Calculated properties

## amorphous InGaZnO4 of low density (5.53 g/cm³), O atom (bonded to 1 In, 1 Ga and 1 Zn; 2.98 Å from the defect) at an O vacancy (charge +2; the missing O was bonded to 3 Ga and 1 Zn; nearest metals Ga at 2.1 Å, Zn at 2.3 Å, Ga at 2.4 Å, Ga at 2.4 Å and Ga at 3.1 Å)
DFT (r2SCAN) results
remark: such values missed their lab check; a learned potential made the glass
quadrupole coupling C_Q of ¹⁷O: 5.79 MHz
field-gradient asymmetry η: 0.13